Calculated properties

At the DFT-r2SCAN level, Ba2ThMn2As4 (C2/m) shows a formation enthalpy of -1.22 eV atom⁻¹.
At the DFT-r2SCAN level, L21 Ni2ZrGa shows a formation enthalpy of -0.54 eV atom⁻¹.
According to DFT-r2SCAN, BaCdSiTe4 (I-4) has a r2SCAN-calculated ε_inf of 7.09.
At the DFT-r2SCAN level, Ti5MoCuGe (Pmm2, #25) (remark: the magnetic order is undecided) shows a magnetic moment of 0.00 μB/atom.
According to a learned potential, Reuss's bound at 300 K, on a structure that the potential relaxed and DFT didn't, KCu4P2 (R-3m) has a Reuss bulk modulus at 300 K from a machine-learning interatomic potential of 57.2 GPa.
According to PBEsol with the coupling to phonons, CaZnSi (P6_3/mmc, #194) has an electronic specific heat coefficient γ of 1.73 mJ/(mol K²).
According to DFT-HSE06, CoAlO3 (R-3, #148) has a theoretical smallest direct band-gap energy E_g,dir of 4.50 eV.
According to a learned potential, quasi-harmonic to first order, on a structure that the potential relaxed and DFT didn't, Pd2Ga (Pnma, #62) has an axial thermal expansivity (1/c)(dc/dT) at 300 K from an ML potential of 12.4 ×10⁻⁶ K⁻¹.
According to a learned potential, which relaxed it where DFT didn't, LuCu3Ga2 (Cmmm) has a MLIP-relaxed volume of 15.18 Å³/atom, a formation energy (MLIP relaxation, no DFT) of -0.372 eV atom⁻¹ and a ΔE_hull from MLFF-only structural relaxation of 0.0 meV per atom.
At the DFT-HSE06 level, YInSb2O8 (P2/c, #13) shows a theoretical bandgap of 3.68 eV.
At the r2SCAN+rVV10 level, In2NbS2 (R3m, #160) shows a volume of 21.8 Å³/atom.
According to DFT-r2SCAN, Hf6NiSb2 (P-62m, #189) has a current spin polarization (I_maj − I_min)/(I_maj + I_min) of 0.0 %, a ħω_p (minimum over directions) of 1.39 eV, a highest Drude plasma frequency along any direction of 5.42 eV, a bulk resistivity times mean free path, ρ_0λ of 18.1 10⁻¹⁶ Ω m², a ρλ along the best axis of 7.0 10⁻¹⁶ Ω m² and a highest ρλ among the transport axes of 89.8 10⁻¹⁶ Ω m².